Simulation summary

Q: What does DFT (r2SCAN) give for La2Rh3AgAs4 (P-4m2)?
A: The interband ε$_2$ at 0.5 eV is 50, the interband ε$_2$ at 0.75 eV is 31, the interband ε$_2$ at 1 eV is 27, the interband ε$_2$ at 1.25 eV is 24, the interband ε$_2$ at 1.5 eV is 18 and the interband ε$_2$ at 2 eV is 9.6.

Task: estimate the DFT (r2SCAN) result for Ce3Ru4Al12 (P63/mmc).
Answer: interband ε$_2$ at 0.5 eV 46, interband ε$_2$ at 0.75 eV 35, interband ε$_2$ at 1 eV 34, interband ε$_2$ at 1.25 eV 30, interband ε$_2$ at 1.5 eV 27 and interband ε$_2$ at 2 eV 20

Task: estimate the DFT (r2SCAN) result for Hf$_4$C$_3$ (R$\bar{3}$m).
Answer: interband ε$_2$ at 0.5 eV 27, interband ε$_2$ at 0.75 eV 30, interband ε$_2$ at 1 eV 24, interband ε$_2$ at 1.25 eV 21, interband ε$_2$ at 1.5 eV 17 and interband ε$_2$ at 2 eV 16

Q: What does DFT (r2SCAN) give for Pd$_2$NiY$_3$ (P4/mmm)?
A: The interband ε$_2$ at 0.5 eV is 11, the interband ε$_2$ at 0.75 eV is 4.9, the interband ε$_2$ at 1 eV is 7.9, the interband ε$_2$ at 1.25 eV is 14, the interband ε$_2$ at 1.5 eV is 14 and the interband ε$_2$ at 2 eV is 8.9.

Task: estimate the DFT (r2SCAN) result for Sc4Al3 (P6/mmm).
Answer: interband ε$_2$ at 3 eV 6.6 and interband ε$_2$ at 5 eV 11

Q: What does DFT (r2SCAN) give for Zr4PdAu (Cmmm)?
A: The interband ε$_2$ at 0.5 eV is 40, the interband ε$_2$ at 0.75 eV is 50, the interband ε$_2$ at 1 eV is 35, the interband ε$_2$ at 1.25 eV is 28, the interband ε$_2$ at 1.5 eV is 30 and the interband ε$_2$ at 2 eV is 31.

Q: What does DFT (r2SCAN) give for AgMg$_{11}$Sr (C2/m)?
A: The interband ε$_2$ at 0.5 eV is 143, the interband ε$_2$ at 0.75 eV is 67, the interband ε$_2$ at 1 eV is 42, the interband ε$_2$ at 1.25 eV is 36, the interband ε$_2$ at 1.5 eV is 28 and the interband ε$_2$ at 2 eV is 14.

Task: estimate the DFT (r2SCAN) result for Tl$_3$HgSr$_4$ (I4/mmm).
Answer: interband ε$_2$ at 3 eV 4.4 and interband ε$_2$ at 5 eV 4.5

Task: estimate the DFT (r2SCAN) result for Au$_4$La$_3$Sr (P4/mmm).
Answer: interband ε$_2$ at 0.5 eV 57, interband ε$_2$ at 0.75 eV 28, interband ε$_2$ at 1 eV 24, interband ε$_2$ at 1.25 eV 15, interband ε$_2$ at 1.5 eV 14 and interband ε$_2$ at 2 eV 13

Task: estimate the DFT (r2SCAN) result for Y2Rh5GaB2 (P4/mbm).
Answer: interband ε$_2$ at 3 eV 13 and interband ε$_2$ at 5 eV 11

Q: What does DFT (r2SCAN) give for Mg$_{11}$LaLi (C2/m)?
A: The interband ε$_2$ at 0.5 eV is 101, the interband ε$_2$ at 0.75 eV is 68, the interband ε$_2$ at 1 eV is 50, the interband ε$_2$ at 1.25 eV is 48, the interband ε$_2$ at 1.5 eV is 38 and the interband ε$_2$ at 2 eV is 16.

Q: What does DFT (r2SCAN) give for RuLuB$_4$ (Pbam)?
A: The interband ε$_2$ at 0.5 eV is 35, the interband ε$_2$ at 0.75 eV is 25, the interband ε$_2$ at 1 eV is 20, the interband ε$_2$ at 1.25 eV is 18, the interband ε$_2$ at 1.5 eV is 14 and the interband ε$_2$ at 2 eV is 14.